Simulation summary

We ran HSE on YVO4 (space group Cmc2_1, orthorhombic) and found that its computed energy gap is 3.33 eV. Experiment gives YVO4 (I41/amd) a band gap of 3.7 eV (host lattice of activated phosphor).
When Ti2Nb3C (space group I4/mmm, tetragonal) is calculated with r²SCAN, the magnetization M is 0.00 μB per atom.
We ran r2SCAN+U+rVV10 on BiCoGeO5 (space group C2/c, monoclinic) and found that its average volume per atom is 12.0 Å^3/atom.
When Li3MgNi3RuO8 (space group Cmm2) is calculated with r2SCAN+U, the average volume per atom is 9.0 Å^3/atom.
We ran r²SCAN on the MgCu2-type YNi2 (331) surface (ISPIN = 1) and found that its E_vac − E_F is 3.32 eV.
We ran r2SCAN+U on Mg2CoO4 (space group P4_122, tetragonal) and found that its incompressibility is 168 GPa.
We ran r²SCAN on the (110) surface of Zr2TaW2C3 (space group I4/mmm) and found that its E_vac − E_F is 4.19 eV.
We ran r2SCAN+U+rVV10 on MoBr3 (space group Fddd, orthorhombic) and found that its maximum altermagnetic spin splitting is 0.23 eV, its mean altermagnetic spin-splitting energy ⟨ΔE⟩ is 0.041 eV and its altermagnetic (AM) stabilisation energy ΔE = min(E_non-AM) − min(E_AM) is 1.2 meV per magnetic atom.